{"compound": "VNbO4", "space_group": "C2/m", "method": "DFT (r2SCAN)", "V/N [A^3/atom]": 12.8}
{"compound": "ordered Sc4CNSe1.5S0.5", "space_group": "C2/m", "method": "DFT (PBEsol)", "V/N [A^3/atom]": 15.1}
{"compound": "V2CrCo", "space_group": "P4/mmm", "method": "r2SCAN+rVV10", "remark": "doubtful", "V/N [A^3/atom]": 12.0}
{"compound": "ScV3Ir12", "space_group": "Im-3m", "method": "DFT (r2SCAN)", "V/N [A^3/atom]": 14.2}
{"compound": "CaAgGe2", "space_group": "Pnma", "method": "DFT (r2SCAN)", "V/N [A^3/atom]": 21.3}
{"compound": "MnCo", "space_group": "Pmma", "method": "hybrid DFT (HSE06)", "V/N [A^3/atom]": 9.8}
{"compound": "B2NP", "space_group": "Pmn2_1", "method": "PET-MAD-S 1.6 (machine-learned potential)", "V/N [A^3/atom]": 8.7}
{"compound": "Rb3Li3ZnCd2S6", "space_group": "F222", "method": "hybrid DFT (HSE06)", "V/N [A^3/atom]": 23.8}
{"compound": "ordered CdGeP1.5As0.5", "space_group": "C2", "method": "hybrid DFT (HSE06)", "V/N [A^3/atom]": 23.1}
{"compound": "Sc5Pd4Al", "space_group": "P4/mmm", "method": "DFT (PBEsol)", "V/N [A^3/atom]": 17.8}
{"compound": "TaTiCo4Al10", "space_group": "C2/m", "method": "SevenNet-0 (machine-learned potential)", "V/N [A^3/atom]": 14.0}
{"compound": "Zr2MoGe6", "space_group": "C222", "method": "DFT (r2SCAN)", "V/N [A^3/atom]": 17.0}
{"compound": "BaPb3", "space_group": "R-3m", "method": "DFT (PBEsol)", "V/N [A^3/atom]": 32.4}
{"compound": "Ti4Co3Pd", "space_group": "R-3m", "method": "DFT (PBEsol)", "V/N [A^3/atom]": 13.4}
{"compound": "Cu2NbVO6", "space_group": "R3", "method": "DFT (PBEsol)", "V/N [A^3/atom]": 10.4}
{"compound": "MgZnVO4", "space_group": "Imma", "method": "MACE-MPA-0 (machine-learned potential)", "V/N [A^3/atom]": 11.0}